{"compound": "InGa3P3As", "space_group": "Amm2, #38", "system": "+0.5% [001] uniaxial strain", "method": "PBEsol+D3+SOC", "calculated minimum vertical band gap [eV]": 0.772}
{"compound": "Co3Si", "space_group": "P6_3/mmc, #194", "system": "+3% isotropic strain within the (10-10) plane", "method": "rSCAN", "electronic DOS in a window of about ±0.2 eV centered on the Fermi energy [states/eV per atom]": 1.004}
{"compound": "ScHfRuCu", "space_group": "F-43m, #216", "method": "MACE-MPA-0 (machine-learned potential)", "lowest Γ-point phonon frequency excluding acoustic modes (imaginary reported as negative) [cm⁻¹]": 112.0}
{"compound": "CaPdZn6", "space_group": "P4/mmm, #123", "method": "MACE-MPA-0 (machine-learned potential)", "bulk elastic modulus [GPa]": 52}
{"compound": "RbYSnBr6", "space_group": "P312, #149", "system": "constrained to the RbScSnBr6 lattice", "method": "DFT-PBEsol", "direction-averaged optical dielectric constant": 3.544, "polarization-averaged long-wavelength refractive index": 1.883, "birefringence (ne − no)": -0.200}
{"compound": "Mg2AgGaTe4", "space_group": "I-42m, #121", "system": "+1.5% [001] uniaxial strain", "method": "DFT-PBEsol", "remark": "without LO-TO splitting", "highest optical phonon frequency at Γ [cm⁻¹]": 261}
{"compound": "GaAlN2", "space_group": "Cm, #8", "system": "+2.25% [100] uniaxial strain", "method": "DFT-r2SCAN", "a [angstrom]": 11.80, "unit cell dimension b [angstrom]": 3.133, "lattice constant c [angstrom]": 5.451, "calculated density [g/cm3]": 4.700, "mean distance to the closest neighbouring atom [angstrom]": 1.907, "shortest bond length from N to its first coordination sphere [angstrom]": 1.892}
{"compound": "ZrMoNiSi3", "space_group": "Amm2, #38", "system": "constrained to the ZrHfNiSi3 lattice", "method": "DFT-HSE06", "calculated E_gap [eV]": 0.0}
{"compound": "Cu3AgIn2", "space_group": "P1, #1", "method": "PET-OMat-S (machine-learned potential)", "remark": "doubtful", "formation energy from the elements [eV per atom]": 0.0}
{"compound": "Mn", "space_group": "R-3m", "system": "at 15 GPa", "method": "DFT-r2SCAN", "volumetric change [%]": -4.311}
{"compound": "K2ThSnSe2S2", "space_group": "P2/m, #10", "method": "DFT-PBEsol", "formation energy from the elements [eV per atom]": -1.3}
{"compound": "Fe4Ir", "space_group": "I4/m, #87", "method": "DFT-HSE06", "calculated E_gap [eV]": 0.0}